Simulation summary

| Formula | Case | Method | Remark | Smallest eigenvalue of the on-site force-constant matrix of C [eV/Å²] | C self-force constant in the principal direction of intermediate stiffness [eV/Å²] | on-site IFC of C (stiffest axis) [eV/Å²] |
|---|---|---|---|---|---|---|
| AsGa | C_Ga, electrically neutral, paramagnetic with 1 unpaired e⁻ | hybrid DFT (HSE06) | from a small supercell, whose images affect the defect strongly | 8.5 | 8.5 | 10.2 |